Simulation summary

We ran r²SCAN on HfTaN in P4/nmm and found that its density is 14.72 g/cm³, its energy above competing phases is 52 meV/atom, its cohesive energy is 7.62 eV/atom and its states at Fermi level is 0.45 per eV per atom.

When HgCdSeS in R3m is calculated with r2SCAN+rVV10, the density is 6.53 g/cm³, the energy above competing phases is 37 meV/atom and the cohesive energy is 2.45 eV/atom.

We ran r²SCAN on Al4CON2 in I-42m and found that its density is 3.16 g/cm³, its energy above competing phases is 73 meV/atom and its cohesive energy is 5.80 eV/atom.

When Zr4CN in I4_1md is calculated with r²SCAN, the density is 6.49 g/cm³, the energy above competing phases is 32 meV/atom, the cohesive energy is 6.89 eV/atom and the states at Fermi level is 0.62 per eV per atom.

When Ba3In in P63/m is calculated with revTPSS, the density is 4.75 g/cm³ and the states at Fermi level is 0.71 per eV per atom.

We ran r²SCAN on ordered ZnTe0.5Se0.5 in R3m and found that its density is 5.46 g/cm³, its energy above competing phases is 31 meV/atom and its cohesive energy is 2.61 eV/atom.

We ran r²SCAN on TlLaSe2 in R-3m and found that its density is 6.42 g/cm³, its energy above competing phases is -29 meV/atom and its cohesive energy is 4.43 eV/atom.

When La2CoSn4 in Amm2 is calculated with r²SCAN, the density is 7.25 g/cm³, the energy above competing phases is 6 meV/atom, the cohesive energy is 4.28 eV/atom and the states at Fermi level is 0.40 per eV per atom.